According to DFT-PBEsol, one adsorbed Zn atom on an Zr(0001) substrate has an adatom–Zr bond length (shortest) at the lowest-barrier diffusion transition state of 2.73 Å, a h<sub>TS</sub> of the easiest hop (zero at the clean surface's outermost atom) of 2.05 Å and a Hirshfeld spin moment (absolute value) of the diffusing adatom at the top of the lowest hopping barrier of 0.00 μ_B.